Computed values

Au₂AgSn in P6̄m2, no. 187 was studied in DFT-LDA, where its DOS within ~0.2 eV of E_F equals 0.498 states/eV per atom.